Computed values

We ran HSE on ternary skutterudite Rh2Ge3Se3 and found that its theoretical band gap Eg is 0.97 eV.